At the DFT-r2SCAN level, a neutral Ti-on-Al antisite (site 1 of 3) in Ti2Cu3Al3 (Pmmm) (32-atom cell) (remark: doubtful: the average over energy may be far from the value at the Fermi level itself, and can even change the other way) shows a density of states within about 0.4 eV of the Fermi level of 0.718 states/eV per atom.
According to DFT-r2SCAN, Na<sub>2</sub>Ba<sub>6</sub>PN (P-3m1) has a density of 3.093 g/cm³, a mean distance to the nearest neighbour of 3.122 Å, a lattice constant a of 8.668 Å, a lattice constant c of 7.548 Å, a mean distance from N to its 6 nearest neighbours of 2.779 Å and a mean distance from P to its 6 nearest neighbours of 3.072 Å.
According to DFT-PBEsol, the SrIrNiSb<sub>2</sub> (100) surface (P4/nmm) (film 6.8 angstroms in thickness) has a density of states within about 0.2 eV of the Fermi level of 0.770 states/eV per atom.
According to HSE12, the Pd<sub>5</sub>Au (100) surface (C2/m) (film 6.8 angstroms in thickness) has a density of states within about 0.2 eV of the Fermi level of 0.812 states/eV per atom.
At the DFT-HSE06 level, Cr<sub>12</sub>Ga<sub>2</sub>Sn (I4/m) shows an energy of formation of 0.88 eV/atom.
According to BEEF-vdW, the (010) surface of NaGaO2 (Pna21) (7.2 Å film) has an ionization energy of 6.06 eV.
At the DFT-r2SCAN level, Pb<sub>2</sub>HgSnSe<sub>4</sub> (P2/m) shows a volume of 27.4 Å³/atom.
At the DFT-r2SCAN level, the (100) surface of LaFe2AlO6 (Imm2) (5.6 Å film) shows a surface energy of 1.02 J/m2.
According to HISS, the barium cobaltite (100) surface (Cmcm) (film 8.5 angstroms in thickness) has a net moment of 0.60 μB/atom.
According to r²SCAN+rVV10, MnPt2Zn8 (Immm) (remark: not the ground state) has a density of states within about 0.4 eV of the Fermi level of 0.306 states/eV per atom, a spin polarisation near the Fermi level of -10.01 % and a largest spin moment on one atom of 3.742 μB.
According to HSE06+D3(BJ), a two-dimensional (2D) nanosheet of InSbSSe<sub>2</sub> (P3m1) (layer count 1) has a mean electron mass of 0.16 m_e.
At the r²SCAN+SOC level, a neutral gallium interstitial (Ga<sub>i</sub>) in Ga<sub>3</sub>Al<sub>2</sub>N<sub>2</sub>P<sub>3</sub> (I-4m2) (50-atom host supercell, chemical potentials taken from the elemental phases) (remark: doubtful: it includes the strain energy of another functional's geometry) shows a defect formation energy of 2.59 eV.
At the rVV10 level, substitutional bromine on the selenium site (Br<sub>Se</sub>) in a sheet of Pd<sub>2</sub>Te<sub>2</sub>SeS (site fraction 1/4) shows a density of states within about 0.4 eV of the Fermi level of 0.529 states/eV per atom.
At the PET-OMat-S+D3(BJ) (machine-learned potential) level, a neutral arsenic vacancy (V<sub>As</sub>) (site 4 of 4) in Ga<sub>3</sub>PAs<sub>2</sub> (Pm) (24-atom host supercell, chemical potentials taken from the elemental phases) shows a defect formation energy of 2.95 eV.
At the PET-OMat-S (machine-learned potential) level, the In<sub>2</sub>GaAlTe<sub>4</sub> (100) surface (C2) (film 10.5 angstroms in thickness) (remark: doubtful: the cells may differ in a second way, such as a distortion that only some of them made, so their differences needn't come from the stated change) shows a surface energy of 0.24 J/m2.
At the DFT-PBEsol level, a (10-10)-oriented film of Na<sub>3</sub>Ba<sub>3</sub>As<sub>2</sub>Bi (around 7 Å in thickness, indices relative to the ordered structure's axes) shows an ionization energy of 2.30 eV.
According to DFT-PBEsol, a (100) film of LuFe4Ge2 (about 10 Å thick, with Pb for the outermost Ge) has a net moment of 0.74 μB/atom.
According to HSE06+D3(BJ), TaMo<sub>3</sub>S<sub>6</sub>Se<sub>2</sub> (P-6m2) has a density of states within about 0.4 eV of the Fermi level of 0.164 states/eV per atom.
According to DFT-r2SCAN, Mg<sub>6</sub>In<sub>2</sub>Ga (P-62m) has a lattice constant a of 8.036 Å, a lattice constant c of 3.484 Å, a density of 3.793 g/cm³, a mean distance to the nearest neighbour of 2.882 Å and a shortest distance between two atoms of 2.781 Å.
According to DFT-r2SCAN, Pt substituting for Ti (site 1 of 2) in D024 TiPd3 (P63/mmc) (1 in 12) has a lattice constant a of 5.514 Å, a lattice constant c of 8.989 Å, a mean distance from the doped site to its 12 nearest neighbours of 2.785 Å and a change in volume per atom of 0.246 %.
According to DFT (LDA), the YZr<sub>2</sub>Ga (001) surface (Cmcm) (film 8.3 angstroms in thickness) (remark: doubtful: it includes the strain energy of another functional's geometry) has a surface energy of 1.57 J/m2.
According to DFT (LDA), substitutional tin (Sn<sub>Ni</sub>) in nickel (site fraction 1/27) (remark: doubtful) has a net spin moment of the cell of 13.84 μB.
According to rev-vdW-DF2, substitutional copper on the niobium site (Cu<sub>Nb</sub>) in 2H-niobium diselenide (P6<sub>3</sub>/mmc) (site fraction 1/8) (remark: doubtful: the cells may differ in a second way, such as a distortion that only some of them made, so their differences needn't come from the stated change) has a density of states within about 0.4 eV of the Fermi level of 0.588 states/eV per atom.
At the DFT-r2SCAN level, the Pd<sub>2</sub>Ni<sub>6</sub>N (111) surface (Fm-3m) (film 16.9 angstroms in thickness) shows a density of states within about 0.2 eV of the Fermi level of 1.261 states/eV per atom.